First-principles data

r2SCAN+rVV10 run on WAl4 (P1), Co substituting for Al (site 5 of 7), 1 in 24 finished: density of states within about 0.4 eV of the Fermi level = 0.386 states/eV per atom
GGA-PBEsol run on zinc-blende InAs (F-43m), neutral In vacancy, 32-atom cell finished: calculated gap between filled and empty levels = 0.000 eV
GGA-PBEsol run on Zr3CoGe2 (Pnma), (100) surface, 10.6 Å film finished: work function = 4.06 eV
MACE-MPA-0 (machine-learned potential) run on In2Te (C2/m) (remark: doubtful) finished: volume = 32.0 Å³/atom
vdW-DF3-opt2 run on KAuBr3(100) slab (C2/m, monoclinic), 21.5 Å thick (remark: doubtful: it includes the strain energy of another functional's geometry) finished: surface energy = 0.23 J/m2
HSE03 run on BaCaSn(001) slab (Pnma, orthorhombic), 4.8 Å thick finished: calculated band gap = 0.61 eV
r2SCAN meta-GGA run on rock-salt MgSe (Fm-3m), Si substituting for Mg, 1 in 27 finished: substitution energy = 3.55 eV
r2SCAN meta-GGA run on IrNiSn4 (P4/mmm, tetragonal) finished: volume = 20.7 Å³/atom
HSE06 hybrid DFT run on TiMoNi4Si9 (Cm, monoclinic), Cu atom occupying a Ni lattice site (Cu_{Ni}) (site 4 of 4), 1 of 12 replaced finished: density of states within about 0.4 eV of the Fermi level = 0.304 states/eV per atom
r2SCAN meta-GGA run on Cu3Si (Pmmn, orthorhombic), Ag atom occupying a Cu lattice site (Ag_{Cu}) (site 1 of 2), 1 of 24 replaced finished: substitution energy = 0.85 eV
HSE06 hybrid DFT run on Ti2Pd2Ag, (100)-oriented slab, ~15 Å thick, indexed on the ordered crystal's axes finished: calculated band gap = 0.00 eV
r2SCAN+rVV10 run on Al2NP (Cm, monoclinic) finished: calculated widest gap near the Fermi level = 0.485 eV, calculated gap between filled and empty levels = 0.485 eV